HSE gives HgAl2Po4 (I-4, No. 82) ((001) biaxial strain, ε = +3%) a strain perpendicular to the (001) plane of -3.466 %.

PET-OMat-S (machine-learned potential) predicts that PtNi5Si6 (Pmm2, No. 25) (remark: doubtful) has a volume per atom of 12.2 Å³ per atom.

MGGAC predicts that ScBN2 (P3m1) (remark: doubtful) has a CBM effective mass of 0.99 m0.

PET-MAD-S 1.6 (machine-learned potential) gives Zr4Te5S (C2/m, No. 12) a volume per atom of 27.0 Å³ per atom.

r²SCAN+D3(BJ) gives Pt3PdS8 (R-3m, No. 166) a volume per atom of 19.6 Å³ per atom.

r²SCAN gives Pd6InSb (P4/mmm, No. 123) a mean density of states in a window of roughly ±0.2 eV centred on EF of 0.292 states/eV per atom.

r²SCAN predicts that HfAuZn4 (P6/mmm) (-1.6% uniaxial strain along [0001]) has a unit-cell edge length a of 4.325 angstrom, a unit-cell edge length c of 5.785 angstrom, a crystallographic density Dx of 11.29 g/cm³, a mean distance to the closest neighbouring atom of 2.627 angstrom, a shortest Zn–neighbor distance in the first coordination shell of 2.497 angstrom and a longest Zn bond length in the first coordination shell of 2.497 angstrom.

GGA-PBEsol predicts that Ni5Ge (C2/m) (-1% biaxial strain in the (100) plane) has a mean density of states in a window of roughly ±0.2 eV centred on EF of 1.319 states/eV per atom, a spin polarization near the Fermi level of -18.26 %, a maximum local spin moment of 0.140 Bohr magnetons, a strain-induced change in total energy of 2.632 meV per atom and a mean biaxial stress (tension positive) of -3.855 GPa.

SCAN gives YCr2Si2 (I4/mmm, No. 139) (remark: doubtful: it includes the strain energy of another functional's geometry) a ΔHf of -0.64 eV atom⁻¹.

GGA-PBEsol gives AgVF6 (R-3) (remark: doubtful) a direction-averaged optical dielectric constant of 5.691 and a zero-frequency electronic refractive index (directional average) of 2.386.

r²SCAN+D3(BJ) gives C8H6Se2 (P21/c, No. 14) (P = 1.5 GPa) a volume per atom of 10.9 Å³ per atom.

MS2 predicts that Sr2LiAuO4 (P4/mmm, No. 123) (remark: doubtful: it includes the strain energy of another functional's geometry) has a ΔHf of -1.89 eV atom⁻¹.

GGA-PBEsol gives Hf2Ir2Co2GaAl (P-4m2) a ΔHf of -0.73 eV atom⁻¹.

Experimentally, Al (Fm-3m) has a transverse speed of sound of 3.1 km/s (273 K) and a Debye temperature of 390 K (fcc, 298 K). GGA-PBEsol gives Al a shear sound speed (polycrystalline) of 3.567 km s⁻¹ and a Debye temperature ΘD from the average sound velocity of 469.4 K.

Measurements on unstrained Bi4Se3 (laitakarite type, R-3m) find a = 4.27, c = 39.97 Å. r²SCAN+D3(BJ) gives laitakarite (Bi4Se3) ((10-10) biaxial strain, ε = +2%) a unit-cell edge length c of 41.59 angstrom, a crystallographic density Dx of 8.143 g/cm³, a mean distance to the closest neighbouring atom of 2.941 angstrom, a shortest Bi–neighbor distance in the first coordination shell of 2.872 angstrom, a longest Bi bond length in the first coordination shell of 3.099 angstrom and a strain perpendicular to the (10-10) plane of -1.908 %.

PBEsol0 gives GeCl3 (R-3, No. 148) a theoretical direct gap Eg,dir of 5.548 eV and a median optical excitation energy of 10.85 eV.

GGA-PBEsol gives TaAsSe (P4/nmm, No. 129) a ΔHf of -0.25 eV atom⁻¹.

GGA-PBEsol gives Fe2ZrGa2 (I4/mmm, No. 139) a crystallographic density Dx of 7.628 g/cm³, a mean distance to the closest neighbouring atom of 2.499 angstrom, a unit-cell edge length a of 3.666 angstrom and a ⟨d⟩ from the Ga site to its 5 NNs of 2.411 angstrom.

r²SCAN+D3(BJ) predicts that TiScBr6 (R-3, No. 148) has a volume per atom of 27.3 Å³ per atom.

r²SCAN predicts that Zr2AgNi3In2 (P-4m2) has a ΔHf of -0.34 eV atom⁻¹.

MEAM (force field) gives alpha-Ti (P63/mmc) (+2.25% shear strain between [0001] and [11-20]) a strain-induced change in total energy of 1.108 meV per atom and a tangential stress of 0.895 GPa.

PET-OMAD-S (machine-learned potential) gives AgZnTe2 (Cm, No. 8) a volume per atom of 28.9 Å³ per atom.

MACE-MPA-0 (machine-learned potential) predicts that Mg2PbS3 (P-3m1) has a ΔHf of -1.08 eV atom⁻¹.

r²SCAN gives Ca3CoO (Pm-3m) (remark: doubtful) a magnetization M of 0.15 Bohr magnetons per atom.